DFT results

PBEsol run on YCoAlGa in Cmc21 finished: unit-cell edge length a = 3.980 Å, b = 9.883 Å, c-axis length = 6.881 Å, crystallographic density D_x = 6.002 g/cc, ⟨d_NN⟩ = 2.519 Å
HSE06 run on Rb2InBiI6 in R3 finished: unit-cell edge length a = 8.805 Å, c-axis length = 22.22 Å, crystallographic density D_x = 4.195 g/cc, ⟨d_NN⟩ = 3.246 Å
HSE06 run on chalcopyrite CdSiP2, under biaxial strain of -0.75% in the (001) plane finished: unit-cell edge length a = 5.651 Å, c-axis length = 10.58 Å, crystallographic density D_x = 3.981 g/cc, ⟨d_NN⟩ = 2.329 Å, shortest Cd–X distance (X in the first shell) = 2.558 Å, maximum first-shell Cd–neighbour separation r_max = 2.558 Å; vs experimental value: unstrained CdSiP2 (chalcopyrite, I-42d): a = 5.678, c = 10.431 Å (298 K), density 4 g/cm³
r²SCAN+rVV10 run on PbSrPBr in R3m, +1.5% uniaxial strain along [1-100] finished: unit-cell edge length a = 4.293 Å, c-axis length = 23.54 Å, crystallographic density D_x = 5.430 g/cc, ⟨d_NN⟩ = 2.948 Å, shortest P–X distance (X in the first shell) = 2.841 Å, maximum first-shell P–neighbour separation r_max = 3.043 Å
r2SCAN run on SrCaPdNiAs4 in P1 finished: unit-cell edge length a = 6.295 Å, b = 6.297 Å, c-axis length = 8.554 Å, crystallographic density D_x = 6.006 g/cc, ⟨d_NN⟩ = 2.611 Å, shortest Ca–X distance (X in the first shell) = 3.123 Å
PBEsol run on Ag5Cu in P4/mmm finished: unit-cell edge length a = 2.850 Å, c-axis length = 11.64 Å, crystallographic density D_x = 10.58 g/cc, ⟨d_NN⟩ = 2.756 Å
r²SCAN+D3(BJ) run on Pt3TiTeSe7 in Cm finished: unit-cell edge length a = 11.62 Å, b = 7.389 Å, c-axis length = 8.437 Å, crystallographic density D_x = 8.046 g/cc, ⟨d_NN⟩ = 2.496 Å, cell angle beta (conventional cell) = 131.5 degrees
r2SCAN run on YGe3 in Cmcm finished: unit-cell edge length a = 4.016 Å, b = 21.09 Å, c-axis length = 3.904 Å, crystallographic density D_x = 6.165 g/cc, ⟨d_NN⟩ = 2.606 Å, shortest Y–X distance (X in the first shell) = 2.965 Å
PBE+U run on Co3BSbO7 in Cm finished: unit-cell edge length a = 9.343 Å, b = 13.91 Å, c-axis length = 5.040 Å, cell angle beta (conventional cell) = 117.3 degrees
r2SCAN run on CaLaIrZn in Amm2, -0.75% uniaxial strain along [001] finished: unit-cell edge length a = 4.148 Å, b = 4.183 Å, c-axis length = 11.30 Å, crystallographic density D_x = 7.398 g/cc, ⟨d_NN⟩ = 2.826 Å, shortest Ca–X distance (X in the first shell) = 3.076 Å
r²SCAN+rVV10 run on MoZrSeTe3 in P3m1 finished: unit-cell edge length a = 3.678 Å, c-axis length = 27.68 Å, crystallographic density D_x = 6.646 g/cc, ⟨d_NN⟩ = 2.746 Å, shortest Se–X distance (X in the first shell) = 2.661 Å, maximum first-shell Se–neighbour separation r_max = 2.667 Å
r2SCAN run on MoCo5 in Cmmm finished: unit-cell edge length a = 3.522 Å, b = 10.93 Å, c-axis length = 3.533 Å, crystallographic density D_x = 9.536 g/cc, ⟨d_NN⟩ = 2.465 Å, shortest Mo–X distance (X in the first shell) = 2.494 Å
r2SCAN run on Cd2Ge3O8 in C2/m, [100] axis strained uniaxially by +1.2% finished: unit-cell edge length a = 11.03 Å, b = 5.853 Å, c-axis length = 4.938 Å, crystallographic density D_x = 6.333 g/cc, ⟨d_NN⟩ = 1.938 Å, shortest O–X distance (X in the first shell) = 1.864 Å
HSE06 run on LuCuO2 in R-3m, [1-100] axis strained uniaxially by -2.4% finished: unit-cell edge length a = 3.395 Å, c-axis length = 17.28 Å, crystallographic density D_x = 7.700 g/cc, ⟨d_NN⟩ = 1.928 Å, shortest Cu–X distance (X in the first shell) = 1.830 Å, maximum first-shell Cu–neighbour separation r_max = 1.830 Å
r2SCAN run on AgGe2Te3 in C2/c finished: unit-cell edge length a = 7.236 Å, b = 12.49 Å, c-axis length = 7.222 Å, crystallographic density D_x = 6.873 g/cc, ⟨d_NN⟩ = 2.900 Å, cell angle beta (conventional cell) = 109.7 degrees
r²SCAN+D3(BJ) run on V2MoSe6 in P-1, C2/m ordered phase finished: unit-cell edge length a = 3.315 Å, b = 7.428 Å, c-axis length = 8.094 Å, crystallographic density D_x = 6.143 g/cc, ⟨d_NN⟩ = 2.428 Å